With r2SCAN ΔSCF, we obtain for the complex formed by the O self-interstitial and the O self-interstitial in ordered Hf0.5Zr0.5O2 (Pc) (polar orthorhombic phase, Hf and Zr in alternate (001) planes, charge 0, on the O site with 2 Zr at 2.04 to 2.16 Å and 1 Hf at 2.13 Å, atom: Hf with 8 O at 2.04 to 2.66 Å, 2.7 Å from the defect) (remark: such values missed their lab check, which had only other elements; the frozen core may make Hf's shifts 10 to 20% too large) a Hf 4f binding energy shift with respect to the pristine bulk of 0.04 eV, an initial-state Hf 4f binding-energy shift with respect to the pristine crystal of 0.07 eV and a core-hole screening component of the hafnium 4f XPS chemical shift vs. the defect-free crystal of -0.03 eV.
Calculations on F on O's site next to a vacancy of O in monoclinic HfO2 (P21/c) (charge -1, on the O site with 4 Hf at 2.14 to 2.25 Å and the O site with 3 Hf at 2.04 to 2.14 Å, atom: Hf with 5 O at 2.07 to 2.25 Å and 1 F at 2.22 Å, 1.9 Å from the defect) with r2SCAN ΔSCF (remark: such values missed their lab check, which had only other elements; the frozen core may make Hf's shifts 10 to 20% too large) yield a Hf 4f binding energy shift with respect to the pristine bulk of -2.18 eV, an initial-state Hf 4f binding-energy shift with respect to the pristine crystal of -1.20 eV and a core-hole screening component of the hafnium 4f XPS chemical shift vs. the defect-free crystal of -0.98 eV.
With r2SCAN ΔSCF on HSE06 geometries, we obtain for a Hf atom (bonded to 5 O at 1.94 to 2.15 Å; 2.2 Å from the defect's centre; 0.8 Å into the amorphous HfO2 from the interface) at an O vacancy (charge +1; spin moment 1 μB; 2.7 Å into the amorphous HfO2 from the interface) in a stack of amorphous HfO2 on amorphous SiO2 (remark: atoms' shifts narrowly missed their lab check; one small model of the interface; the mean of any spin-split line; includes a wider rearrangement of the stack; includes a move of the unpaired electrons, which photoemission may not show; the frozen core made Hf's shifts 21% too large in test molecules) an E_B − ⟨E_B⟩ for Hf 4f (average taken inside the amorphous HfO2 without the defect) of -0.27 eV.
Calculations on a Hf atom (bonded to 7 O at 2.04 to 2.27 Å; bonded to the added O; 3.2 Å into the amorphous HfO2 from the electrode's outer plane) at interstitial O (1.5 Å into the amorphous HfO2 from the electrode's outer plane) in a stack of TiN(001)–amorphous HfO2–TiN(001) junction with O added at an areal density of 5.2 nm⁻² with r2SCAN ΔSCF (remark: atoms' shifts narrowly missed their lab check; one small model of the interface; the stack has a lower, rebuilt form; includes a wider rearrangement of the stack; atoms move off their sites; the shift's zero is unsure by a few tenths of an eV; the frozen core made Hf's shifts 21% too large in test molecules) yield a ΔBE(Hf 4f) vs. the defect-free a-HfO2 average at 3–5.5 Å from the metal of -0.27 eV.